interstitial oxygen beneath the stepped Ru(10-15) surface, weakest-bound O at 14.8 atoms/nm² (15/cell), most stable site at 2.15–4.3 Å depth, others still adsorbed by RPBE on rescaled rev-vdW-DF2 geometries (remark: the same calculation in rev-vdW-DF2 missed its lab check on pure metals) => E_rel with respect to O_ads 2.66 eV
subsurface interstitial O under the Si-terminated C49-TiSi2(021) surface, axes a < c < b, the most weakly bound atom of an adsorbed layer of 4.9 O atoms/nm² (4 per cell), with the others left on the surface, most stable site 2.37 to 4.73 Å deep by rev-vdW-DF2 (remark: this method missed its lab check on pure metals; the real surface would probably be partly covered by its own adatoms) => E_rel with respect to O_ads 3.01 eV